First-principles data

- RuY3 (Pnma, orthorhombic), crystal structure from r2SCAN, cell edges c, a, b in order of increasing length: HSE06 hybrid DFT product of bulk resistivity and electron mean free path for current along a, with constant mean free path 50.1 ×10⁻¹⁶ Ω m², (ρ₀λ)_b, constant mean free path 31.1 ×10⁻¹⁶ Ω m², ρ₀λ product along c (constant mean free path approximation) 33.8 ×10⁻¹⁶ Ω m², ρλ (constant λ, from direction-averaged σ) 36.7 ×10⁻¹⁶ Ω m²
- Os4LaB4 (P42/n, tetragonal), after r2SCAN structural relaxation: r2SCAN + Boltzmann transport with a constant relaxation time (remark: this method missed its lab check on Hall coefficients for a constant mean free path) ordinary Hall effect (OHE) coefficient in a weak a-axis magnetic field at 295 K (negative for electrons) 4.87 ×10⁻¹⁰ m³/C, ordinary Hall coefficient R_0 in the low-field limit (T = 295 K, H ∥ c, negative for electrons) 2.40 ×10⁻¹⁰ m³/C, orientation-averaged normal Hall coefficient at 295 K (low field, negative for n-type conduction) 4.05 ×10⁻¹⁰ m³/C
- aqueous conversion of [Zr(NH2O)(OH)3(H2O)2] (distorted pentagonal bipyramidal, singlet, ligand bound by 1 O on N and 1 amine N) to [Zr(NH2OH)(OH)4(H2O)] (octahedral, singlet, ligand bound by 1 O on N, protonated at amine N), balanced by liquid water; ligand, in any protonation state: hydroxylamine: LC-ωPBE-D3(BJ)/SMD//B3LYP-D4 with no outer waters (remark: not checked against measurements) standard-state Gibbs free energy change (25 °C) -8.0 kJ/mol
- a-Si3N4 with 4.3 NH2/nm² and 4.3 NH/nm², 2,2,6,6-tetramethyl-3,5-heptanedione (enol) adsorbed, 2.33 nm² supercell: transition-state theory on rev-vdW-DF2//r2SCAN+rVV10 (remark: not checked against measurements; one patch of a glass that a learned potential made; the slab has a lower form) Arrhenius E_a for molecular desorption at 250 °C 0.60 eV, log10 of the first-order rate constant for molecular desorption in s⁻¹ at 150 °C 10.8, log10 of the first-order rate constant for molecular desorption in s⁻¹ at 250 °C 12.2, log10 of the first-order rate constant for molecular desorption in s⁻¹ at 350 °C 13.1
- H interstitial in amorphous Ga-Zn-O (Ga:Zn = 2:1), 32 sampled electron trap sites, E_F at the CBM: HSE06 (relaxed in HSE06) (remark: a learned potential made the glass) fraction of sites with stable charge state +1 75 %, fraction of sites with stable charge state -1 25 %
- clean m-HfO2(-111), F atom (in C4F5; bonded to C; F-C 1.38 Å; one of 2 alike) of reacted hexafluorobutadiene (split into C4F5 (on Hf and O) and F (on Hf)), surface coverage 0.76 nm⁻²: r2SCAN+rVV10 (remark: other products may be lower) height z (z = 0 at the top heavy atom of the adsorbate-free surface) 1.8 Å
- Al in place of Hf paired with a vacancy of O at the 180° domain wall on (100) in polar orthorhombic (Pca21) HfO2, with the tetragonal pattern reversed and the polar layers in register, charge +1, defect at (0, 0, 0) and (0.25, -0.25, -0.25) of the non-polar parent's cell, 3-fold O site, one defect per 51 Å² of wall: PBEsol on r2SCAN+rVV10 geometries (remark: not checked against measurements; the defect partly reverses its neighbours; the defect changes its form as the wall passes; uncorrected for its images' field, which can attract the wall) magnitude of the defect energy difference between the two domains 0.617 eV
- gaseous InF3(NCMe), name: (acetonitrile)trifluoroindium: B2GP-PLYP-D3(BJ)//ωB97X-D3(BJ) (remark: not checked against measurements) adiabatic IE 11.52 eV, EA (vertical) 0.12 eV, adiabatic electron affinity (optimised anion fragmented but still loosely held together) 1.93 eV, VDE of the anionic complex of weakly interacting fragments 4.26 eV
- gas-phase dissociation SiCl(OMe)2⁺ → SiCl(OMe) + OCH3⁺ (rearranged): ωB97M-V//ωB97X-D3(BJ) (remark: not checked against measurements) D(0 K) 3.27 eV
- adsorbate-free Rh (111) facet, Si atom (in C6H14NSi; bonded to N, and to 3 Rh of the surface) of reacted SiH3(NiPr2) (split into C6H14NSi (on Rh) and 3 × H (on Rh)), surface coverage 1.01 nm⁻²: r2SCAN ΔSCF on r2SCAN+rVV10 geometries (remark: not checked against measurements; other products may be lower) Si 2p3/2 binding energy plus the adsorbate-free surface's work function, minus the 2p3/2 binding energy of Si bonded to 3 H and N in gaseous SiH3(NiPr2) -1.98 eV, initial-state part of the Si 2p3/2 shift (relative to Si bonded to 3 H and N in gaseous SiH3(NiPr2), after adding the adsorbate-free surface's work function) 1.40 eV, final-state (screening) part of the Si 2p3/2 shift (relative to Si bonded to 3 H and N in gaseous SiH3(NiPr2), after adding the adsorbate-free surface's work function) -3.38 eV
- hexagonal La2O3 (P-3m1), Ge on La's site next to N on O's site, charge +2, at a 4-fold site of O, C1 symmetry, atom: the defect's N, with 1 O, 1 Ge and 3 La as neighbours: r2SCAN meta-GGA (remark: further local modes may be missing) Einstein frequency along the stiffest axis (all other atoms fixed) 694 cm⁻¹, second-highest vibrational wavenumber from the single-atom partial Hessian (all other atoms frozen) 543 cm⁻¹, lowest vibrational wavenumber from the single-atom partial Hessian (all other atoms frozen) 277 cm⁻¹
- amorphous multicomponent oxide with In, Ga and Zn cations in a mole ratio of 1:2:1, O atom (bonded to 2 Ga and 1 Zn at 1.85 to 2.03 Å), pristine, quenched model 4: LAK on r2SCAN geometries (remark: such values missed their lab check; a learned potential made the glass) ¹⁷O quadrupole coupling C_Q (eQV_zz/h) 5.27 MHz
- Si(110), with one H on each top Si atom, reaction PCl3 → PCl2* + Cl* (opening one of the surface's Si-Si bonds), 1.25 nm² cell: rev-vdW-DF2//r2SCAN+rVV10 (remark: not checked against measurements) ΔE_rxn (separated reactants → adsorbed products, surface annealed) 0.20 eV
- amorphous InGaZnO4 (cooled at 3 K/ps), O atom (bonded to 1 In, 1 Ga and 1 Zn at 1.80 to 2.16 Å), defect-free, quenched sample 2: LAK on r2SCAN geometries (remark: such values missed their lab check; a learned potential made the glass) ¹⁷O quadrupole coupling C_Q (eQV_zz/h) 4.61 MHz
- electron-induced dipolar dissociation of gaseous SiOCl into O⁻ and SiCl⁺: PBE0-D3(BJ)//ωB97X-D3(BJ) (remark: not checked against measurements) thermodynamic threshold energy at 0 K 11.57 eV
- gaseous [Cu(OEt)]2: ωB97M-V//PBE0-D3(BJ) multiplicity (2S + 1) of the ground state 1
- third transition state in the aqueous cleavage of the Si-O bond of Si(OH)F2-OSiH3 (a cluster model of SiO2) by H3PO4 with H3O⁺, 3 further explicit waters, etchant at 1 mol/L, its parts already together, associative path; at this point: Si-O breaks: ωB97M-V/SMD//B3LYP-D4 Wiberg bond index of the Si–O bond to the leaving group 0.20, intrinsic atomic orbital partial charge on the central silicon atom 2.04 e, IAO charge on the leaving O -0.87 e
- one Ga atom on free-standing pristine monolayer GaS, where it lands: r2SCAN+rVV10 Bader charge of Ga 0.56 e, site-projected moment of Ga (Hirshfeld scheme) 0.19 Bohr magnetons, net spin moment 1 Bohr magnetons, nearest-neighbour Ga–S distance 2.78 Å
- amorphous HfO2 on an amorphous SiO2 substrate, added Ti atom (bonded to 5 O at 2.02 to 2.32 Å and 1 Si at 2.67 Å; at the interface) at Ti on Hf's site (charge -3; spin moment 1 μB; at the interface) in a stack: r2SCAN ΔSCF on HSE06 geometries (remark: atoms' shifts narrowly missed their lab check; one small model of the interface; the mean of any spin-split line; includes a wider rearrangement of the stack; atoms move off their sites) binding energy (BE) of titanium 2p3/2 electrons referred to the top of the valence band of amorphous HfO2, calibrated using one measured line 453.88 eV
- the gas-phase dissociation SbCl2(SH)⁺ → SbCl2 + SH⁺: ωB97M-V//ωB97X-D3(BJ) (remark: not checked against measurements) D(0 K) 3.32 eV
- gaseous Ta(OH)2, name: dihydroxotantalum: ωB97X-D3(BJ) (remark: a ground state's spin is unsure) Hirshfeld atomic charge of Ta 0.31 e, q_Hirshfeld per OH ligand -0.16 e, Hirshfeld spin on Ta 1.00, Hirshfeld spin population ρ_s of each hydroxo group 0.00
- gas-phase dissociation ZrCl(OMe) → ZrCl + OCH3: ωB97M-V//ωB97X-D3(BJ) (remark: not checked against measurements; a ground state's spin is unsure) bond dissociation energy (BDE) at 0 K 5.17 eV
- α-Ga2O3, Mg atom occupying a Ga lattice site, charge -1, defect conc. 1E20 cm-3, w/o free-carrier scattering: PBEsol (partly with r2SCAN force constants) + T-matrix and Boltzmann transport (remark: the same calculation in r2SCAN missed its lab check on dopants that give free carriers; the defect's scattering is probably a little low) mean phonon relaxation rate due to defect scattering at 1.5 THz 0.13 ns⁻¹, mean phonon relaxation rate due to defect scattering at 2 THz 0.39 ns⁻¹, mean phonon relaxation rate due to defect scattering at 3 THz 2.7 ns⁻¹, mean phonon relaxation rate due to defect scattering at 4 THz 19 ns⁻¹, mean phonon relaxation rate due to defect scattering at 6 THz 55 ns⁻¹, mean phonon relaxation rate due to defect scattering at 8 THz 61 ns⁻¹
- reaction Ni(PF3)4(g) + 6 SiH2I2(g) → NiSi2(s) + 4 SiHI3(g) + 4 PF3(g) + 4 H2(g): ωB97M(2) with measured sublimation enthalpies and rev-vdW-DF2's formation energy of the solid (remark: the same calculation in ωB97M-V missed its lab check) enthalpy change of the reaction at 298 K 2.31 eV